Calculated properties

Formula & Space group & System & Method & Remark & Result \\
\hline
rock-salt MgO & - & V_O, charge-neutral & PBEsol (partly with r²SCAN force constants) + T-matrix and Boltzmann transport & the same calculation in r2SCAN missed its lab check; the change in the bonds probably reaches beyond the atoms calculated; a lower structure may have been missed; this charge state may not be the stable one & critical defect concentration for a 10% drop in κ_L at room temperature 1.4e+20 per cm³ \\
bixbyite In2O3 & No. 206 & interstitial Mg, q = +2, without phonon-carrier scattering & r²SCAN + T-matrix and Boltzmann transport & this method missed its lab check on dopants that give free carriers; the defect's scattering is probably a little low & critical defect concentration for a 10% drop in κ_L at room temperature 6.2e+19 per cm³ \\
rutile SnO2 & P42/mnm & vacancy on O's site, neutral, averaged over directions & PBEsol (partly with r²SCAN force constants) + T-matrix and Boltzmann transport & the same calculation in r2SCAN missed its lab check; a lower structure may have been missed; this charge state may not be the stable one & critical defect concentration for a 10% drop in κ_L at room temperature 8.6e+18 per cm³; critical defect concentration for a 50% drop in κ_L at room temperature 1.5e+20 per cm³ \\
beta-SiC & - & Si-site Pd, q = +2, without phonon-carrier scattering & r²SCAN + T-matrix and Boltzmann transport & this method missed its lab check on dopants that give free carriers; the defect's scattering is probably a little low; may not be converged in the phonon mesh & critical defect concentration for a 10% drop in κ_L at room temperature 2e+18 per cm³; critical defect concentration for a 50% drop in κ_L at room temperature 5.7e+19 per cm³ \\